{"compound": "Ba2TiTaS6", "space_group": "P-3m1", "system": "element: Ti", "method": "PBEsol+U+V (U and V by linear response)", "largest moment of an atom by PBEsol+U+V [μB]": 0.00}